Calculated properties

[r2SCAN] In2Si2O7 (Fd-3m): bulk modulus K = 263 GPa
[r2SCAN] ZrFeAl5 (P4/mmm): bulk modulus K = 109 GPa
[r2SCAN] La2Sc4Ge3O2 (I4/mmm): bulk modulus K = 90 GPa
[r2SCAN] grandidierite (MgAl3SiO6(BO3)): bulk modulus K = 154 GPa
[r2SCAN] LaTa2Ru3 (No. 123): bulk modulus K = 174 GPa
[r2SCAN+rVV10] Ac2SiCl2 (No. 164): bulk modulus K = 51 GPa
[r2SCAN+U] NaCoPO4 (P21/c): bulk modulus K = 50 GPa
[r2SCAN+rVV10] Y4SbTe3 (No. 221): bulk modulus K = 69 GPa
[r2SCAN+rVV10] Sc2CF2 (No. 166): bulk modulus K = 64 GPa
[r2SCAN+rVV10] thallium(I) trithiocarbonate (No. 15): bulk modulus K = 20 GPa
[r2SCAN] Ti3NbFe2 (P4/mmm): bulk modulus K = 119 GPa
[r2SCAN] Ca4Pt2Zn3 (No. 12): bulk modulus K = 46 GPa
[r2SCAN+rVV10] Mn3PtS8 (No. 166): bulk modulus K = 39 GPa
[r2SCAN] Hf3CoAl3Ge2 (No. 189): bulk modulus K = 136 GPa
[r2SCAN] sillimanite (Al2SiO5): bulk modulus K = 174 GPa; vs lab value: bulk modulus = 171.4 GPa (sillimanite)
[r2SCAN] SmCo2B2 (No. 139): bulk modulus K = 154 GPa